DFT results

When Si-site P complexed with H in the vicinity of the Si(001)–Si3N4 interface (distance from interface 1 into the Si: 1.2 Å) is calculated with HSE06 (remark: one site in one model), the net spin moment of the cell at charge +2 is 0.00 μB.

We ran r²SCAN+rVV10 on the band of the Si-Cl stretch of Cl bonded to Si (one mode per cell) at the reacting site before the step Cl* + H* → HCl(g) (at the two atoms of one dimer (Si-Cl and C-H)) on otherwise bare Si(001)-2×1 (cell area 2.4 nm²) and found that its harm. freq. is 533 cm-1 and its harmonic frequency ω of the deuterated analog (D for H) is 528 cm-1.